When Ti on Hf's site next to interstitial H in HfZrO4 (space group Pc) (polar orthorhombic phase, Hf and Zr in alternate (001) planes, charge +1, C1 symmetry, atom: the defect's H, with 1 O, 1 Ti and 1 Zr as neighbours) is calculated with r²SCAN, the distance H···O (to the nearest acceptor that the O-H faces) is 2.1 Å, the distance O···O (to the nearest acceptor that the O-H faces) is 2.8 Å and the angle O-H···O (to the nearest acceptor that the O-H faces) is 128 degrees.
We ran r²SCAN on N on O's site next to interstitial H in alpha-quartz SiO2 (space group P3221) (charge +1, C1 symmetry) and found that its distance H···O (to the nearest acceptor that the defect's H faces) is 2.326 Å, its bond length N-H (at the defect) is 1.031 Å and its net spin moment is 1 μB.
We ran r²SCAN on the (N_O–H_i) defect complex in monoclinic HfO2 (space group No. 14) (charge state 0, 3-fold coordinated O site, C1 symmetry) and found that its distance H···O (to the nearest acceptor that the defect's H faces) is 2.137 Å, its bond length N-H (at the defect) is 1.024 Å and its net spin moment is 0 μB.